First-principles data

Within DFT-HSE06, orthorhombic calcium metaniobate (CaNb2O6) [No. 60] is found to have a theoretical E_g of 5.47 eV.
Within Boltzmann equation in r2SCAN+U, triclinic Cr2 Cu5 O10 [No. 2] (remark: without scattering by spins) is found to have a κ_L,max/κ_L,min at 300 K from the r²SCAN+U phonon BTE of 1.86, a lowest directional κ_L at 300 K (r2SCAN+U, phonon BTE) of 2.11 W/m·K, a directionally averaged κ_L at 300 K (BTE, r2SCAN+U) of 2.77 W/m·K and an average lattice thermal conductivity at 300 K for a grain size of 50 nm (r2SCAN+U) of 1.8 W/m·K.